formula & space group & theory & remark & result \\
\hline
strontium lanthanum aluminum oxide SrLaAlO$_4$ & I4mm, no. 107 & DFT (r2SCAN) & - & exothermicity of the reaction with ice 0.71 eV per molecule \\
K$_2$Dy$_3$O$_{10}$B$_3$ & Cm, no. 8 & hybrid DFT (HSE06) & 4f levels left out & computed bandgap energy 5.18 eV \\
B$_3$N$_3$H$_2$ & Pm, no. 6 & HSE06+D3 & - & cell volume per atom 8.9 Å³ per atom \\
intermetallic La$_2$ScIn & P4/mmm, no. 123 & DFT (r2SCAN) & - & ρ 6.16 g/cc; atomisation energy per atom 3.89 eV/atom; density of states at the Fermi level 0.925 per eV per atom \\